First-principles data

At the HISS level, O interstitial near the amorphous ZrO₂/amorphous SiO₂ interface (0.6 Å into the amorphous ZrO2 from interface 1, bonded to 2 O at charge +2, bonded to 2 Si + 1 Zr at charge -2) (remark: one site in one model; a metastable level in HSE06; includes a wider rearrangement of the stack; the defect moves or rebonds away from this site; not converged with the cell's size; an unsure charge correction; its depth differs with its charge; the same calculation in HSE06 missed its lab check) shows a transition level above valence band of amorphous ZrO2 (-1/-2) of 1.47 eV. At the DFT-HSE06 level, interstitial O near the interface of amorphous ZrO2 on amorphous Al2O3 (0.2 Å into the amorphous Al2O3 from interface 2, bonded to 1 Al + 1 O + 2 Zr at charge 0, bonded to 1 Al + 2 Zr at charge -2) (remark: one site in one model; a metastable level; not converged with the cell's size; this method missed its lab check) shows a transition level above valence band of amorphous ZrO2 (-1/-2) of 1.76 eV, a transition level below conduction band of amorphous ZrO2 (-1/-2) of 3.30 eV, a transition level above valence band of amorphous Al2O3 (-1/-2) of 1.37 eV and a transition level below conduction band of amorphous Al2O3 (-1/-2) of 4.07 eV.